First-principles data

PdSnSe4 (C2/m), 119Sn Mössbauer spectrum by r2SCAN+rVV10 -> Sn Mössbauer isomer shift with respect to CaSnO3 or SnO2 1.51 mm/s, quadrupole splitting (QS) at the Sn site 0.27 mm/s, principal component of the electric field gradient at the tin site -3.11 ×10²¹ V/m², electric field gradient asymmetry η at the tin nucleus 0.51